According to DFT-r2SCAN, MoWN in P4/nmm, no. 129 has a ΔHf of -0.28 eV/atom.
According to DFT-r2SCAN, the (230) surface of MgIn2SnN4 in Pmn21 has a surface energy γ of 1.55 J/m^2.